Computed values

At the HSE level, CrB6O12 in R-3 shows a theoretical VBM–CBM gap of 2.1 eV. According to r²SCAN, Co₂IrPt₂ in I4/mmm has a theoretical VBM–CBM gap of 0.0 eV.